formula & system & method & remark & mean length of the N-Ta bonds to the surface [Å] & mean Bader charge of a molecule's largest adsorbed fragment [e] & change in the cell's dipole moment from the uninhibited surface (positive if its positive end points outward) [e Å] \\
\hline
amorphous Ta$_{2}$O$_{5}$ surface with an OH density of 4.7 nm⁻² & inhibitor layer of pyridine (bound by pyridine → pyridine*), 1.27 nm² supercell, coverage of 0.8 molecules/nm² & r2SCAN+rVV10 & one patch of a glass that a learned potential made; the slab has a lower form & 2.37 & 0.11 & 0.11 \\